Calculated properties

## Zr(NEtMe)4 adsorbed on chlorinated rutile TiO2(110), with 2.6 terminal Cl and 2.6 bridging Cl per nm², undissociated, 0.44 molecules/nm²
r2SCAN+rVV10 results
remark: the gap nearly closes, so it's sensitive to the cell and method
shortest bond from adsorbate Zr to surface Cl: 2.76 angstrom
largest change in d(Zr–N) from the free to the adsorbed molecule: 0.258 angstrom
largest change in d(C–H) from the free to the adsorbed molecule: -0.012 angstrom
largest change in d(C–N) from the free to the adsorbed molecule: -0.011 angstrom